Calculated properties

* orthorhombic AsBGa2Sb2 [#44], (100)-oriented surface, 4.0 Å thin film: PBE+D3(BJ) ionization potential (IP) 4.76 eV